Computed values

r2SCAN+rVV10 predicts that an O atom (in C2CoNO3; bonded to N) of reacted Co(CO)3(NO) (split into C2CoNO3 (on Ir) and CO (on Ir)) on bare Ir(111) (coverage 0.98 per nm²) (remark: other products may be lower) has a bond length O-N of 1.18 Å and a height above the adsorbate-free surface's top heavy atom of 3.0 Å.